First-principles data

Calculations on a Ga atom (bonded to 4 O; 3.48 Å from the defect) at an O vacancy (charge +2; the missing O was bonded to 3 In; nearest metals In at 1.9 Å, In at 2.3 Å, In at 2.3 Å, Ga at 3.0 Å and Ga at 3.5 Å) in amorphous InGaZnO4 (cooled at 3 K/ps) with HSE06 on r2SCAN geometries (remark: such values missed their lab check; a learned potential made the glass) yield a gallium-71 quadrupolar coupling C_Q of 10.6 MHz.
With r²SCAN, we obtain for trigonal SiO2 (P3121) (low-quartz structure, stretched by the same strain along both in-plane axes of (11-20), thickness free to change) (remark: past the first instability in r2SCAN; on a coarse k-mesh that may miss the band edges) a bandgap at the r2SCAN peak stress of 1.72 eV.